First-principles data

G0W0@ωB97X-D3(BJ)//ωB97X-D3(BJ) run on gaseous CuCl(OH2), name: aquachlorocopper (remark: not checked against measurements) finished: binding energy of occupied level 1 (counted from the highest, with levels of like energy grouped) = 9.1 eV, binding energy of occupied level 2 (counted from the highest, with levels of like energy grouped) = 9.2 eV, binding energy of occupied level 3 (counted from the highest, with levels of like energy grouped) = 10.2 eV, binding energy of occupied level 4 (counted from the highest, with levels of like energy grouped) = 10.8 eV, binding energy of occupied level 5 (counted from the highest, with levels of like energy grouped) = 11.4 eV, binding energy of occupied level 6 (counted from the highest, with levels of like energy grouped) = 15.7 eV